Within MS1, a Pd substitutional on Cu in SnCuAg2 (P4/mmm, No. 123) (1 in 8) is found to have a density of states within about 0.4 eV of the Fermi level of 0.299 states/eV per atom. Within r2SCAN+D4, an Al substitutional on Zn (5-fold site) in Zn8Ag3Sr3 (C2/m, No. 12) (1 in 16) is found to have a density of states within about 0.4 eV of the Fermi level of 0.428 states/eV per atom.